First-principles data

EuCo6Ni6B6 (space group #166) by r²SCAN (remark: the magnetic order is undecided) -> largest local moment 6.65 μ_B, magnetization 0.18 T, spin polarization ratio at the Fermi energy (absolute value) 48 %, lowest energy among non-FM spin configurations, referenced to FM -3 meV per magnetic atom
Sc4Fe7Ge6 (space group #229) by r²SCAN -> largest local moment 2.53 μ_B, magnetization 0.39 T, spin polarization ratio at the Fermi energy (absolute value) 2 %, lowest energy among non-FM spin configurations, referenced to FM -67 meV per magnetic atom
Sc2Ru3Si (space group #194) by r²SCAN (remark: the magnetic order is undecided) -> largest local moment 0.69 μ_B, magnetization 0.22 T, spin polarization ratio at the Fermi energy (absolute value) 5 %, lowest energy among non-FM spin configurations, referenced to FM 2.2 meV per magnetic atom
YbBeSi (space group #194) by r²SCAN -> largest local moment 0.28 μ_B, magnetization 0.00 T, spin polarization ratio at the Fermi energy (absolute value) 84 %, lowest energy among non-FM spin configurations, referenced to FM 7 meV per magnetic atom